Computed values

Cr2Pt6B (space group Fm-3m)
functional: optB86b-vdW+SOC
maximum atom-resolved spin moment: 3.289 μ_B
largest magnitude of the atomic orbital moment μL: 0.143 μ_B

ScZrN₂ (space group P4/mmm), (110) surface, 9.0 Å thick film
functional: PET-OMat-S (machine-learned potential)
γ_surf: 1.19 J/m²

PuRh₃ (space group Pm3̄m), Sn substituting for Rh, 1 out of 24
functional: r2SCAN-L
remark: doubtful: it includes the strain energy of another functional's geometry
substitution energy E_sub: -13.16 eV

wolframite InNbO₄, (010) surface, 11.6 Å thick film
functional: PBEsol
electron affinity (EA): 3.84 eV

MgSb2F8, neutral F vacancy (site 1 of 3) in a sheet, 33-atom cell
functional: r²SCAN
vertical distance between the top and bottom atoms: 3.052 angstrom
mean outward relaxation of the nearest neighbours around the defect: -0.007 angstrom
maximum atomic displacement in the host lattice: 0.266 angstrom

Pd8InAl2 (space group P-1), neutral Pd vacancy (next to 3 Al, 1 In and 9 Pd), 33-atom cell
functional: r²SCAN
DOS within ~0.4 eV of EF: 0.367 states/eV per atom

FeAuSb4 (space group P21/c), Pd substituting for Au, 1 in 4
functional: r²SCAN
substitution energy E_sub: -0.56 eV

Rh3In2S2 (space group R-3m)
functional: PET-OMat-S (machine-learned potential)
elastic modulus C44: 48.25 GPa
Poisson's ratio (Voigt–Reuss–Hill average): 0.265
longitudinal sound speed in the polycrystalline material: 4.784 km s⁻¹
polycrystalline transverse sound velocity: 2.706 km s⁻¹
elastic-constant Debye temperature TD: 340.9 K